First-principles data

InGa2Sn2 [P4/mbm] by r2SCAN => permittivity at 633 nm (ε1) -43, permittivity at 633 nm (ε2) 26
orthorhombic HfZnGaAl [Pmmm, no. 47] by r2SCAN => permittivity at 633 nm (ε1) 12, permittivity at 633 nm (ε2) 20
tetragonal BaRh2InGa [P4/nmm, no. 129] by r2SCAN => permittivity at 633 nm (ε1) -4.8, permittivity at 633 nm (ε2) 17
KCu2Se2 [I4/mmm] by r2SCAN => permittivity at 633 nm (ε1) 4.3, permittivity at 633 nm (ε2) 1.1